{"compound": "W-O bond breaking by HF(aq) plus H3O⁺(aq) in WO3 modeled as a WO2(OH)-OWO2OH cluster", "system": "3 further explicit waters, etchant at 1 mol/L, its parts already together, a path on which the metal first binds the new group", "method": "B3LYP-D4/C-PCM", "remark": "this method missed its lab check; the metal has fewer neighbors than in many solids, so may react far more easily than its film; the metal may hold too few waters; ωB97M-V's barriers on metals are below measured ones; forms with a further bridge, which can be much lower, were left out", "Gibbs energy change at 25 °C on going from the structure at the foot of the ωB97M-V barrier to the one at its top [kJ mol⁻¹]": 45.3}
{"compound": "gaseous IrOCl4⁺", "system": "singlet, rearranged, cation of: tetrachlorooxoiridium", "method": "ωB97X-D3(BJ)", "vibrational zero-point energy [eV]": 0.235, "ω_min (harmonic) [cm^-1]": 43, "highest harmonic frequency [cm^-1]": 1097}
{"compound": "the reaction MoO2(acac)2* → MoO2(CH3C(O)CC(CH3)O)(acac)* + H* on Mo(110)", "system": "acac: acetylacetonate", "method": "harmonic transition-state theory on rev-vdW-DF2", "remark": "this method missed its lab check on barriers; close to its periodic image, so may depend on the cell's size", "common logarithm of the rate constant of the back reaction in s⁻¹ per site, at 300 °C and unit coverages": -1.9}
{"compound": "bare W(110)", "system": "reaction HfCp(NMe2)3 → C11H22HfN3* + H* (by C-H scission; HfCp(NMe2)3 = (cyclopentadienyl)tris(dimethylamido)hafnium) at a full inhibitor layer of methanethiol (bound by MeSH → CH3S* + ½ H2; 8.1 per nm²), less one molecule per cell,, 1.48 nm² cell, gas at 10 Pa", "method": "transition-state theory on rev-vdW-DF2//r2SCAN+rVV10", "remark": "not checked against measurements; a product has no bond to the surface, and might desorb; an unconfirmed saddle; the reference layer relaxed to a lower form; with estimated vibrations", "log10 of the backward rate constant (s⁻¹) at 250 °C": 1.5}
{"compound": "LaNi2Sn2", "space_group": "I4/mmm, No. 139", "system": "r2SCAN structure", "method": "r2SCAN + SOC + Boltzmann transport with a constant mean free path", "remark": "the same calculation in r2SCAN missed its lab check", "low-field Hall coefficient R0 for H ∥ a at T = 295 K [×10⁻¹⁰ m³/C]": 2.42, "295 K low-field ordinary Hall coefficient (B along c, electrons negative, holes positive) [×10⁻¹⁰ m³/C]": -0.093, "orientationally averaged weak-field ordinary Hall coefficient at 295 K [×10⁻¹⁰ m³/C]": 1.58}
{"compound": "zero-bias junction of FE Hf0.5Zr0.5O2(001) (Pca2_1) with O-terminated RuO2(100) on both sides", "system": "8 cation planes thick, ordered alloy, rutile RuO2 strained to fit the film, abrupt single-domain model, polarization counted from cubic fluorite, polarized from bottom to top, with one O vacancy in the outermost layer at the bottom interface, one per 79 Å², neutral cell, planes counted from the interface that the polarization points away from", "method": "r2SCAN+rVV10", "remark": "not checked against measurements; the film became distorted at an interface", "mean cation Bader charge q_Bader in cation plane 1 [e]": 2.64, "mean cation Bader charge q_Bader in cation plane 2 [e]": 2.67, "mean cation Bader charge q_Bader in cation plane 3 [e]": 2.67, "mean cation Bader charge q_Bader in cation plane 4 [e]": 2.67, "mean cation Bader charge q_Bader in cation plane 5 [e]": 2.67, "mean cation Bader charge q_Bader in cation plane 6 [e]": 2.67}
{"compound": "amorphous In-Ga-Zn oxide (In:Ga:Zn = 5:1:6)", "system": "Ga atom (neighbours O at 1.80, 1.85, 1.91 and 1.93 Å; nearest metal In at 3.02 Å; 1.91 Å from the defect) at an O vacancy (charge +1; the missing O was bonded to 1 In, 1 Ga and 2 Zn; nearest metals Ga at 1.9 Å, In at 2.0 Å, Zn at 2.0 Å, Zn at 2.8 Å and Zn at 2.9 Å)", "method": "LAK on r2SCAN geometries", "remark": "a learned potential made the glass; it may ionize in a larger cell; this form is never the stable one in HSE06", "s contribution to the local spin moment in the PAW sphere [electrons]": 0.006, "atomic p spin population (PAW sphere) [electrons]": 0.013, "d-orbital spin population in the atom's PAW sphere [electrons]": 0.010}
{"compound": "fcc Cu(100) with 3.9 O atoms per nm², deposited at random and annealed", "system": "mean of 2 samples, 102 Å² surface cell", "method": "r2SCAN + Boltzmann transport", "remark": "this method missed its lab check; the samples are probably one ordered structure", "fraction of drift momentum lost in surface scattering, 1 - p (0 if specular)": 0.684, "excess resistivity × film thickness per surface, thick-film limit [μΩ cm nm]": 7.81}
{"compound": "ferroelectric orthorhombic (Pca2_1) Hf0.5Zr0.5O2(111) sandwiched between short-circuited Rh(111) electrodes", "system": "6 cation planes thick, ordered alloy, fcc Rh strained to fit the film, abrupt single-domain model, polarization counted from cubic fluorite, polarized from bottom to top, with one O vacancy just above cation plane 5 from the bottom (by its place in the cubic fluorite), on a site that is fourfold in the bulk, one per 45 Å², neutral cell, planes counted from the interface that the polarization points away from", "method": "r2SCAN+rVV10", "remark": "not checked against measurements", "defect-induced band-edge shift in cation plane 1 (referenced to EF) [eV]": -0.14, "defect-induced band-edge shift in cation plane 2 (referenced to EF) [eV]": -0.29, "defect-induced band-edge shift in cation plane 3 (referenced to EF) [eV]": -0.49, "defect-induced band-edge shift in cation plane 4 (referenced to EF) [eV]": -0.72, "defect-induced band-edge shift in cation plane 5 (referenced to EF) [eV]": -0.53, "defect-induced band-edge shift in cation plane 6 (referenced to EF) [eV]": -0.19}
{"compound": "Lu2Pd2In", "space_group": "P4/mbm, No. 127", "system": "r2SCAN structure", "method": "r2SCAN", "vF (Fermi-surface average) [×10⁵ m/s]": 5.42}
{"compound": "Co(CH2CHCH2)(CO)3/AlH(CH3)2 thermal ALD of CoAl (Co(CH2CHCH2)(CO)3 dosed first) on Al/Co-terminated CoAl(110)", "system": "doses: 10 Pa for 2 s then 100 Pa for 10 s, with 5 s purges", "method": "a mean-field microkinetic model on optB88-vdW//rev-vdW-DF2 (worse than guessing on published processes)", "remark": "this model missed its lab check; growth from the precursor alone may be false; the model has no sink for the precursor's carbon, so any that stays limits growth; unlimited, CVD-like growth from an endless supply of gas, off the film's composition, with solid C favoured; the co-reactant alone keeps depositing its own metal", "net Al GPC at 200 °C [atoms/nm²]": 0.83, "net Co GPC at 200 °C [atoms/nm²]": 2.1, "net Al GPC at 300 °C [atoms/nm²]": 110, "net Co GPC at 300 °C [atoms/nm²]": 2.2, "net Al GPC at 400 °C [atoms/nm²]": 5500, "net Co GPC at 400 °C [atoms/nm²]": 2.4}
{"compound": "gaseous GeS", "system": "name: germanium monosulfide", "method": "ωB97X-D3(BJ)", "vibrational zero-point energy [eV]": 0.039, "ωe [cm^-1]": 624}
{"compound": "w-GaN:(Mg,O) with Mg substituting 8.33% of cations and O substituting 8.33% of anions", "system": "stress-free, one quasi-random Ga44Mg4N44O4 cell, single domain", "method": "r2SCAN", "remark": "not checked against measurements", "e33 [C/m²]": 0.82, "e31 [C/m²]": -0.44, "e15 [C/m²]": -0.30, "clamped-film piezoelectric coefficient e31,f [C/m²]": -0.65}
{"compound": "HfO2 in the antipolar orthorhombic phase, space group Pbca (No. 61)", "system": "clamped to the polar phase's (011) plane at +3% biaxial strain, in its own lowest orientation", "method": "r2SCAN+rVV10", "cell volume normalised by the number of cation sites [Å3]": 34.14, "half the trace of the in-plane stress tensor (tensile positive) [GPa]": 13.1}
{"compound": "the gas-phase dissociative ionization e⁻ + InMe2Cl → InMeCl + CH3⁺ + 2 e⁻", "method": "PBE0-D3(BJ)//ωB97X-D3(BJ)", "remark": "not checked against measurements", "Eth (thermochemical, 0 K) [eV]": 12.55}
{"compound": "aqueous cleavage of the Si-O bond of SiH(OSiH3)2-OSiH3 (a cluster model of hydrogen silsesquioxane) by acid hydrolysis with H3O⁺", "system": "3 further explicit waters, etchant at 1 mol/L, associative path", "method": "r2SCAN-D4/SMD//B3LYP-D4", "remark": "this method missed its lab check; probably too high, as the hydronium must stay beside the bond", "largest free energy barrier at 25 °C measured from the reactants or any preceding minimum [kJ mol⁻¹]": 86.0, "log10 of the Eyring rate constant per bond (s⁻¹) at 25 °C and 1 M etchant": -2.3}
{"compound": "Ru(10-11)-mediated conversion of Ru(cyclo[CCHCHCHCHCH])(1,3-CHD)* to Ru(1,3-CHD)* and cyclo[CCHCHCHCHCH]*", "system": "chd: 1,3-cyclohexadiene", "method": "harmonic transition-state theory on RPBE//rev-vdW-DF2", "log₁₀ of the forward rate constant kf (s⁻¹) at 200 °C": 6.7, "log₁₀ of the forward rate constant kf (s⁻¹) at 300 °C": 7.9, "log₁₀ of the forward rate constant kf (s⁻¹) at 400 °C": 8.7, "common logarithm of the rate constant of the back reaction in s⁻¹ per site, at 300 °C and unit coverages": 7.4}
{"compound": "Si44N62H26 supercell representing amorphous SiN:H with 20 at% H", "system": "one Ar atom, at one cell's lowest site, centred 2.19 Å from the nearest atom of the undisturbed glass, closest contact Ar to H 2.46 Å, at rest", "method": "r2SCAN+rVV10", "remark": "the glass is a bond-switching model", "q_Bader(Ar) [e]": -0.02, "maximum host-atom displacement [angstrom]": 0.29, "strain energy of the glass network [eV]": 0.11}
{"compound": "amorphous multicomponent oxide with In, Ga and Zn cations in a mole ratio of 1:3:2", "system": "O atom (bonded to 2 Ga and 1 Zn; 2.93 Å from the defect) at interstitial H (charge -1; as H on metal; nearest metals Ga at 1.5 Å, Zn at 2.6 Å, Ga at 3.0 Å, Ga at 3.0 Å and Ga at 3.1 Å)", "method": "HSE06 on r2SCAN geometries", "remark": "such values missed their lab check; a learned potential made the glass; usually not the lowest form at this charge", "¹⁷O quadrupole coupling constant (C_Q) [MHz]": 5.09}
{"compound": "4H-SiC", "system": "native carbon interstitial paired with an oxygen interstitial, 4H polytype, charge -1, spin 1/2, about Cs symmetry, nucleus: O with 1 C at 1.42 Å and 3 Si at 1.93 to 1.94 Å, part of the defect, 2.22 Å from the atom with the most spin", "method": "r2SCAN on HSE06 geometries", "remark": "in a test radical the isotropic part was over 25% off the all-electron value", "isotropic part of the ¹⁷O hyperfine tensor [MHz]": 2.27, "b(¹⁷O) in A∥ = a + 2b [MHz]": -1.05}
{"compound": "t-phase Hf0.5Zr0.5O2 (P42/nmc) with 6.25% La (cation-site basis) and 1.56% compensating O vacancies (O-site basis)", "system": "clamped to the polar phase's (001) plane at -2% biaxial strain, in its own lowest orientation, one quasi-random Hf15Zr15La2O63 cell", "method": "PBEsol", "remark": "not checked against measurements", "shortest pseudocubic lattice parameter [angstrom]": 4.959, "second-longest pseudocubic lattice parameter [angstrom]": 5.146, "longest cell edge in the pseudocubic setting [angstrom]": 5.166}
{"compound": "non-polar Pbcn phase of HfO2 with 3.12% of the cations replaced by Be and 1.56% of the O sites vacant for charge compensation", "system": "stress-free, one quasi-random Hf31BeO63 cell", "method": "r2SCAN", "remark": "not checked against measurements", "total energy relative to the ferroelectric orthorhombic phase (Pca21) [meV per formula unit]": 22.9}
{"compound": "gaseous WF6(NMe3)", "system": "name: hexafluoro(trimethylamine)tungsten", "method": "binary-encounter-Bethe (BEB) theory on Hartree-Fock orbitals with an ωB97M-V threshold", "remark": "not checked against measurements; Hartree-Fock's electronic state may differ from DFT's", "maximum total electron-impact ionization cross section [Å²]": 17.9, "electron energy at the peak of the ionisation cross section [eV]": 105}
{"compound": "RuF2⁻ formation through loss of neutral CO in DEA to gaseous RuF2(CO)", "method": "B2GP-PLYP-D3(BJ)//ωB97X-D3(BJ)", "remark": "not checked against measurements", "Eth (thermochemical, 0 K) [eV]": -0.94}